Simulation summary

ZrNiSi [Pnma], (210) surface, no spin by r2SCAN meta-GGA -> electron work function 4.25 eV
lanthanum rhodium oxide(001) [Pnma, #62] by r2SCAN meta-GGA -> E_surf 1.54 J/m²
zirconium monoboride(010) [Cmcm, #63] by r2SCAN meta-GGA (remark: on (010), next to Zr) -> Ea(NH3* dissociation, r2SCAN) 0.78 eV, r2SCAN TS energy for NH3 dissociation relative to the gas-phase molecule and clean surface -0.218 eV
indium orthoniobate [P2/c, #13] by r2SCAN meta-GGA -> calculated direct gap Eg^dir 3.88 eV